| compound | symmetry | system | functional | remark | result |
|---|---|---|---|---|---|
| As (arsenic) | P-3m1 | two-dimensional structure, 4 layers thick | PBEsol+D3(BJ) | - | EA 4.24 eV |
| Y2Al3Si2 | C2/m | Zr substituting for Y, 1 in 8 | r²SCAN | - | density of states within about 0.4 eV of the Fermi energy 0.261 states/eV per atom |
| Cs2NiPdC4N4Br2 | I4/mmm | - | r2SCANh | - | calculated VBM–CBM gap 3.04 eV |
| Mg2Ir2Si | P4/mbm | (100) surface, 12.2 Å film | TM | doubtful: it includes the strain energy of another functional's geometry | γ_surf 2.18 J m⁻² |
| BaSe3 (barium triselenide) | P2_12_12 | phosphorus substitutional on selenium (site 2 of 3), 1 out of 24 | LDA | doubtful: it includes the strain energy of another functional's geometry | ΔE_sub 1.58 eV |
| KAgCO3 (potassium silver carbonate) | Ibca | - | HLE17 | - | calculated max. energy gap near EF 2.962 eV; calculated occupied-unoccupied gap 2.962 eV |
| CrTe2I | C2/m | two-dimensional structure, 2 layers thick | HISS | - | largest on-site spin moment 3.519 μ_B |
| La6ZnBi2 | P-62m | - | r2SCAN+D3(BJ) | - | calculated VBM–CBM gap 0.00 eV |
| InSnBr3 | R-3 | - | HSE12s | - | calculated VBM–CBM gap 2.37 eV |
| AgAu3In8 | P422 | - | HSE | - | incompressibility 66 GPa |
| SrMgTiPt2(100) slab | I-4m2 | thickness t = 6.4 Å | HSE | - | calculated VBM–CBM gap 0.00 eV |
| MnCoSe2 | P-4m2 | sheet, 2 layers | r2SCAN+rVV10 | - | magnetic moment 1.49 μ_B/atom |
| ordered MgS0.25Te0.75 | Pmn2_1 | chlorine substitutional on sulfur, 1 out of 4 | GGA-PBEsol | - | ΔE_sub 1.59 eV |
| SrRu2SiP(100) slab | I4mm | thickness t = 8.2 Å | HSEsol | - | E_vac − EF 3.86 eV |
| Hf3Zr3Ti2N8 | Cm | - | r²SCAN | - | density of states within about 0.4 eV of the Fermi energy 0.360 states/eV per atom |
| TiS2 (titanium disulfide) | - | two-dimensional structure | GGA-PBEsol | - | EA 5.75 eV |